First-principles data

InAlAsSb (P222$_{1}$); PBEsol; cell parameter a: 6.106 Å; lattice parameter b: 6.106 Å; c-axis lattice parameter: 6.099 Å; density: 4.944 g/cm^3; average nearest-neighbor distance: 2.581 Å
Zn$_{2}$Sn$_{2}$S$_{3}$Se (Cm); r2SCAN; computed smallest direct gap: 1.888 eV
Cs$_{4}$H$_{4}$SeS$_{3}$ (Cm); PBEsol; volume: 30.3 Å³ per atom
Al2NP (Pmc21), -3% uniaxial strain along [010]; PBEsol; volume: 14.5 Å³ per atom